Calculated properties

crystal  symmetry  system  functional  remark  result
the gas-phase protolysis VCl4 + HCOOH → V(HCOO)Cl3 + HCl  -  -  PBE0-D3(BJ)//ωB97X-D3(BJ)  the same calculation in ωB97M-V missed its lab check on transition metals' reaction enthalpies  reaction enthalpy at 298 K 25.3 kJ/mol
adsorbate-free Co (0001) facet  -  Cl atom (in Cl4W; bonded to W, and to 2 Co of the surface; Cl-W 2.43 Å, Cl-surface Co 2.49 to 2.55 Å) of reacted WCl6 (split into Cl4W (on Co) and 2 × Cl (on Co)), surface concentration Γ = 1.19 nm⁻²  PBEsol ΔSCF on r²SCAN+rVV10 geometries  its lab check passed, but had no case like this; other products may be lower  core-level Cl 2p3/2 binding energy (from the Fermi level, calibrated to one measured line) 199.14 eV
oxidation of the Si–H bond in the SiGe cluster model SiH(GeH₃)₂–H by H₂SO₅ in aqueous solution  -  3 additional explicit water molecules, 1 M preassociated etchant, single-step oxidation  ωB97M-V/SMD//B3LYP-D4  this method missed its lab check; B3LYP-D4 and ωB97M-V disagree, so the saddle may be misplaced; probably too high, as this functional overestimates saddles with a long O-O bond  gas-phase electronic part of the Gibbs energy barrier at 25 °C 119.9 kJ/mol; continuum solvation part of the Gibbs energy barrier at 25 °C -20.6 kJ/mol; zero-point part of the Gibbs energy barrier at 25 °C -8.7 kJ/mol; thermal enthalpy part of the Gibbs energy barrier at 25 °C 2.9 kJ/mol; entropic (-TΔS) part of the Gibbs energy barrier at 25 °C 45.9 kJ/mol
bare Ir(100) following chlorine adsorption, 10.2 × 10¹⁴ cm⁻² Cl added  -  reaction Cl(g) → Cl(surface), lateral cell area of 1.18 nm²  r²SCAN+rVV10  this method missed its lab check  mean reaction energy (from zero up to this coverage) -3.24 eV
amorphous Al₂O₃ with 7.2 OH groups/nm²  -  intact adsorbed HfCp2Me2, surface concentration Γ = 0.90 nm⁻²  r²SCAN on r²SCAN+rVV10 geometries  one small patch, and a learned potential made the glass; the surface is metastable, as it has a lower form  shift of the vacuum level by the adsorbate (relative to the adsorbate-free surface) 0.07 eV
monoclinic HfO₂(1̄11) hydroxylated to 2.3 bridged and 2.3 terminal OH groups/nm²  -  surface Hf atom (bonded to 6 O, and to Cl of the adsorbate; 1.9 Å below the adsorbate-free surface's top heavy atom; one of 2 alike) beside intact adsorbed WCl6, surface concentration Γ = 0.76 nm⁻²  PBEsol ΔSCF on r²SCAN+rVV10 geometries  its lab check passed, but had no case like this; at best metastable, as a reacted form is lower; a bond of the surface opens; less sure for a transition metal in a compound  core-level Hf 4f7/2 binding-energy shift (relative to the substrate's own line) 0.09 eV
V_N–H complex near the pseudomorphic Al₀.₂₅Ga₀.₇₅N/GaN(0001) interface  -  1.0 Å into the Al0.25Ga0.75N from interface 1, the Ga face, (0001), of GaN against Al0.25Ga0.75N  HISS  one site in one model; the passivant doesn't stay bonded at the defect; its depth differs with its charge; the same calculation in HSE06 missed its lab check  transition level above valence band of GaN (+4/+2) 0.16 eV
w-aluminium nitride  -  complex formed by Y replacing Al and Ti replacing Al, lowest formation energy configuration for each q  HSE06 hybrid DFT  not checked against measurements  relaxation volume (charge +1, Fermi level at the valence band top) 14.9 Å³; relaxation volume (charge +1, Fermi level at the conduction band bottom) 21.9 Å³; slope of the formation energy with tensile biaxial strain in the (001) plane (charge +1, Fermi level at the valence band top) -276 meV/%; slope of the formation energy with tensile strain under uniaxial stress along [100] (charge +1, Fermi level at the valence band top, minimum over orientations) -101 meV/%; slope of the formation energy with tensile strain under uniaxial stress along [100] (charge +1, Fermi level at the valence band top, maximum over orientations) -92 meV/%
Cd-doped wurtzite ZnO with Cd on 25% of cation sites  -  (0001) film, 0% biaxial strain, one Zn₃₆Cd₁₂O₄₈ SQS, single-domain  DFT (PBEsol)  the same calculation in r2SCAN+rVV10 missed its lab check; the gap is narrow, which makes responses unsure  piezoelectric constant d33,f of a clamped film (along its normal) 7.46 pm/V
gaseous Ir(acac)  -  name: (acetylacetonato)iridium  G0W0@ωB97X-D3(BJ)//ωB97X-D3(BJ)  not checked against measurements  binding energy of occupied level 13 (counted from the highest, with levels of like energy grouped) 14.9 eV; binding energy of occupied level 14 (counted from the highest, with levels of like energy grouped) 15.1 eV; binding energy of occupied level 15 (counted from the highest, with levels of like energy grouped) 15.4 eV; binding energy of occupied level 16 (counted from the highest, with levels of like energy grouped) 16.4 eV; binding energy of occupied level 17 (counted from the highest, with levels of like energy grouped) 17.1 eV; binding energy of occupied level 18 (counted from the highest, with levels of like energy grouped) 18.4 eV
reaction AlH(CH₃)₂* → AlH(CH₃)* + CH₃* on Al/Rh-terminated RhAl(110) precovered with 5.9 Cl per nm²  -  simulation cell of 1.01 nm² in the surface plane  optB88-vdW//rev-vdW-DF2  this method puts whole depositions too far uphill; a bond is so stretched that an adsorbate may be little more than its pieces; the layer rearranges into a higher form than its reference, and a lower one may exist; it may split as it lands  reaction energy (each species adsorbed separately) -0.09 eV
GeSe₂ glass  -  reaction Se-Se + H2 → Se-H + H-Se of one molecule with one Se-Se bond, at one 2.41 Å bond picked for a low transition state, with the attacked Se bonded to 1 Ge and 1 Se, and the leaving Se to 1 Se and 1 Ge at an angle of 96° to the bond, at the transition state  r²SCAN+rVV10  a learned potential made the glass  imaginary wavenumber with the rest of the glass held still 319 cm-1; distance from the attacked Se to the leaving Se 4.36 Å; distance from the attacked Se to the molecule's attacking H 1.98 Å; distance from the molecule's attacking H to the transferred H 0.83 Å; distance from the leaving Se to the transferred H 1.99 Å
monoclinic ZrO2  P21/c  Nb on Zr's site next to Y on Zr's site, charge +1, spin 1/2, about C1 symmetry, nucleus: Nb with 7 O at 1.89 to 2.28 Å, part of the defect, 3.69 Å from the atom with the most spin  DD-PBE0 on HSE06 geometries  -  net spin on the atom (in its Voronoi cell) -0.002 electrons
α-quartz (SiO₂) (0001) with 9.7 geminal SiOH/nm², 0.7 OH/nm² replaced by Cl  -  recoil ejection of SiCl(OH) from the surface, single-trajectory MD, 21.83 eV recoil of the whole SiCl(OH) group along the outward surface normal, 2 Si-O bonds to the surface, Si 1.60 Å below the highest atom, 1.44 nm² cell, 0 K, departing fragment including ligands taken along by the kicked atoms and excluding any that broke off  r²SCAN molecular dynamics  -  rise of the departing fragment (at 91.42 fs) 3.51 Å
reactant complex of the gas-phase abstraction Ru(EtCp)(dmpd) + F → Ru(CH3C(CH2)CHC(CH2)CH2)(EtCp) + HF  -  doublet; dmpd: 2,4-dimethylpentadienyl  r²SCAN-D4//ωB97X-D3(BJ)  not checked against measurements  enthalpy at 298 K relative to the separated reactants -254.5 kJ/mol
bare (0001)-oriented Ru  -  band of the bend of CH bonded to two C (mixed with the bend of CH bonded to two C and Ru; one mode per cell) at the reacting site before the step C5H5* + H* → CpH (earlier: CpH dissociates at a bond to H), lateral cell size 1.0 nm²  rev-vdW-DF2  not checked against measurements  infrared intensity (per cell, field normal to the surface) 0.2 km/mol
bixbyite diindium trioxide  No. 206  complex formed by W replacing In and Ga replacing In, net charge +3, at the In lattice position having 6 O atoms 2.13 to 2.23 Å away  r2SCAN meta-GGA  -  Bader charge of O (one atom 2.9 Å from the defect's centre) -1.20 e; Bader charge of In (one atom 2.9 Å from the defect's centre) 1.95 e; Bader charge of In (one atom 3.1 Å from the defect's centre) 1.94 e; Bader charge of O (one atom 3.3 Å from the defect's centre) -1.30 e; Bader charge of O (one atom 3.5 Å from the defect's centre) -1.19 e; Bader charge of O (one atom 3.7 Å from the defect's centre) -1.28 e
amorphous ternary oxide containing indium and gallium in a mole ratio of 3 to 1  -  In atom (bonded to 4 O; to 5 O without the defect; 4.00 Å from the defect) at interstitial H (charge -1; as a hydroxyl; nearest metals In at 2.6 Å, In at 2.6 Å, In at 2.9 Å, In at 3.2 Å and In at 3.5 Å)  HSE06 on r²SCAN geometries  such values missed their lab check, which had only other elements; a learned potential made the glass; metals trap two of the electrons, and in HSE06 such forms are almost never as stable as charge +1; the sign means little, as η is near 1  quadrupole coupling C_Q of ¹¹⁵In 299 MHz
an isolated pair of neutral Ta and Hg atoms  -  lowest electronic state found, spin-unrestricted  scalar-relativistic r²SCAN  -  net number of unpaired spins (1 Å apart) 5; net number of unpaired spins (1.1 Å apart) 5; net number of unpaired spins (1.2 Å apart) 5; net number of unpaired spins (1.3 Å apart) 5; net number of unpaired spins (1.4 Å apart) 5; net number of unpaired spins (1.5 Å apart) 5
interstitial O defect in the near-interface region of an amorphous Al₂O₃/monolayer MoS₂ stack  -  depth 2.1 Å in a-Al₂O₃ from interface 1, q = +2: 1 Al and 1 O neighbours, q = -2: 2 Al and 1 H neighbours  HSE06+D3(BJ)  one site in one model; its depth differs with its charge; this method missed its lab check  isotropic O-17 hyperfine coupling of the atom with the most spin (charge state +1) -51.7 MHz
hafnium zirconate  No. 7  complex formed by a H interstitial defect and the O vacancy, O site, 1 Hf + 2 Zr neighbours at a mean 2.11 Å, net moment 0 μB at charge +1 and 1 μB at charge 0  r2SCAN meta-GGA  one charge is never the lowest (negative U)  mass-weighted displacement ΔQ between the charge states (+1/0) 2.12 amu^½ Å; largest displacement of an atom between the charge states (+1/0) 0.20 Å
β-Si₃N₄(0001) terminated with 6.0 NH₂ and 6.0 NH groups per nm²  -  reaction N-H* + ZnMe2 → N-ZnMe* + CH4 (first ligand exchange), periodic cell with a 1.50 nm² cross section  HSE06-D3(BJ)//r²SCAN+rVV10  r2SCAN+rVV10 missed its lab check on barriers  activation barrier (from the adsorbed state) 1.36 eV; transition-state energy (relative to the separated reactants) 0.73 eV; reverse barrier (from the adsorbed products) 1.71 eV; overall barrier (largest rise from any state to a later one, desorption included) 1.36 eV
reaction HfCpCl3* + H* → HfCl3* + CpH* on Si-terminated HfSi(210) (axes b < c < a)  -  -  RPBE//rev-vdW-DF2  only an estimate, as no saddle converged  activation barrier from the separately adsorbed reactants 2.50 eV
SiO₂ model cluster Si(OH)₃-OSi(OH)₃ at the third transition state of its silicon–oxygen bond cleavage by HF in aqueous medium  -  4 further explicit waters, etchant at 1 mol/L, associative path; at this point: Si-O breaks  B3LYP-D4/C-PCM  -  Si-O distance (bond to the leaving group) 2.237 Å; magnitude of the imaginary frequency 121 cm-1
tetragonal titanium trialuminide  No. 139  Be diffusing by the vacancy mechanism, on the Al sublattice, in a pair with one Al vacancy  PBEsol on r²SCAN geometries  not checked against measurements; the host rearranges differently round the pair and the lone vacancy; in the lowest pair an atom of Ti has filled the Al vacancy and left its own site empty  solute-vacancy binding energy (positive if they attract) 0.14 eV
rock salt AlN with Zn on 8.33% of the cation sites and Ge on 8.33% of the cation sites  -  stress-free, one quasi-random Al40Zn4Ge4N48 cell  DFT-LDA  not checked against measurements  lattice constant a 4.046 Å
MoCp2Cl2 adsorbed on Mo(110) precovered with 6.8 Cl per nm²  -  simulation cell of 1.75 nm² in the surface plane  optB88-vdW//rev-vdW-DF2  the same calculation in rev-vdW-DF2 missed its lab check on clean surfaces; an adsorbed state may be short-lived; it may split as it lands; it binds differently on the clean surface  change in adsorption energy from the clean surface (positive if weaker) 1.45 eV
amorphous mixed oxide of indium, gallium and zinc in the atomic proportions 3:1:2  -  O atom (of a hydroxyl; neighbours Ga at 1.92 Å (which has 4 O), In at 2.24 Å (5 O), In at 2.27 Å (6 O); H at 1.041 Å; 1.04 Å from the defect) at interstitial H (charge -1; as a hydroxyl; nearest metals Ga at 2.3 Å, Zn at 2.5 Å, In at 2.6 Å, In at 2.8 Å and Zn at 2.8 Å)  r2SCAN meta-GGA  such values missed their lab check; a learned potential made the glass; it may ionize in a larger cell; metals trap two of the electrons, and in HSE06 such forms are almost never as stable as charge +1  quadrupole coupling C_Q of ¹⁷O -3.00 MHz; field-gradient asymmetry η 0.83
amorphous In-Ga-Zn oxide (In:Ga:Zn = 1:3:2)  -  O atom (bonded to 1 In, 2 Ga and 1 Zn; 3.58 Å from the defect) at interstitial H (charge +1; as a hydroxyl; nearest metals Zn at 2.3 Å, Ga at 2.3 Å, Zn at 2.8 Å, Ga at 2.9 Å and Ga at 3.0 Å)  HSE06 on r²SCAN geometries  such values missed their lab check; a learned potential made the glass; includes a lasting rearrangement of the glass  quadrupole coupling C_Q of ¹⁷O -1.62 MHz
hydroxylated (0001) surface of wurtzite-type ZnO, bearing 5.6 bridging OH groups per square nanometre  -  reaction O-SnI3* + H2O → O-SnI2(OH)* + HI (co-reactant's ligand exchange; following O-H* + SnI4 → O-SnI3* + HI; the grafted Sn is bonded to two O of the surface; one surface proton has also moved), 1.08 nm² slab cell  HSE06-D3(BJ)//r²SCAN+rVV10  r2SCAN+rVV10 missed its lab check on barriers; other bonds change too; the barrier may be largely the molecule's release from another site; the polar slab has an unscreened field; the saddle may be that of another motion  activation barrier (from the adsorbed state) 2.96 eV; transition-state energy (relative to the separated reactants) 1.68 eV; reverse barrier (from the adsorbed products) 0.76 eV
amorphous InGaZnO₄ with a surface OH density of 6.9 nm⁻²  -  reaction O-H* + GaMe3 → O-GaMe2* + CH4 (first ligand exchange), periodic cell with a 1.16 nm² cross section  r²SCAN+rVV10  this method missed its lab check on barriers; one patch of a glass that a learned potential made  activation barrier (from the adsorbed state) 0.65 eV; transition-state energy (relative to the separated reactants) -0.68 eV; reverse barrier (from the adsorbed products) 1.68 eV
reaction HfH(NH2)(Cp)* → Hf(NH2)(Cp)* + H* on Hf/N-terminated HfN(100)  -  -  optB88-vdW//rev-vdW-DF2  the same calculation in rev-vdW-DF2 missed its lab check  activation barrier from the adsorbed reactant 0.99 eV